First-principles data

Compound & Case & Theory & Remark & Height of O relative to the top atomic plane of the clean surface [Å] & d$_{min}$(O–Si) [Å] & d$_{min}$(O–Ti) [Å] & O Bader charge [e] \\
\hline
O in a subsurface interstitial site below the mixed Si–Ti terminated (131) face of C54-phase TiSi$_{2}$ & axes chosen so that a < b < c, 1.4 oxygen atoms per square nanometre, most stable site down to 2.15 Å below the surface & rev-vdW-DF2 & run without spin, though it may be magnetic & -0.58 & 1.72 & 1.98 & -1.42 \\